- monoclinic Ba2N2F (#15): vdW-DF-C09 (remark: doubtful: it includes the strain energy of another functional's geometry) ΔH_f -1.94 eV/atom
- wolframite-type ScNbO4 (P2/c): r²SCAN ΔH_f -3.37 eV/atom
- monoclinic Na2LaSbTe2S2 (#10): LDA ΔH_f -1.10 eV/atom
- tetragonal HfNbSn (#139): HSE (remark: doubtful: it includes the strain energy of another functional's geometry) ΔH_f -0.39 eV/atom
- Ba2CoN2 (C2/m): MACE-MPA-0 (machine-learned potential) ΔH_f -0.42 eV/atom
- Hf5ZrCo2 (Cm): OFR2 (remark: doubtful: it includes the strain energy of another functional's geometry) ΔH_f -0.21 eV/atom
- rhombohedral Cu2TeBr6 (#148): LDA (remark: doubtful: it includes the strain energy of another functional's geometry) ΔH_f -0.54 eV/atom
- SrAg2GeSi (I4mm): rev-vdW-DF2 (remark: doubtful: it includes the strain energy of another functional's geometry) ΔH_f -0.30 eV/atom
- trigonal GaAl2BP4 (#156): r²SCAN ΔH_f -0.41 eV/atom
- hexagonal Sc2GeN (#194): PET-OMat-S (machine-learned potential) ΔH_f -1.33 eV/atom
- orthorhombic Pb3Sn2SeTe4 (#44): r²SCAN ΔH_f -0.43 eV/atom
- tetragonal Sc4CSe3 (#139): PET-OMat-S (machine-learned potential) ΔH_f -1.32 eV/atom
- tetragonal Ca2MgAg4Al3 (#115): optB86b-vdW (remark: doubtful: it includes the strain energy of another functional's geometry) ΔH_f -0.26 eV/atom
- tetragonal Mg3TiNi4 (#123): BEEF-vdW (remark: doubtful: it includes the strain energy of another functional's geometry) ΔH_f -0.25 eV/atom
- tetragonal Hf3Au5 (#123): LDA (remark: doubtful: it includes the strain energy of another functional's geometry) ΔH_f -0.59 eV/atom
- rhombohedral Sr3TaNbO8 (#160): AM05 ΔH_f -3.09 eV/atom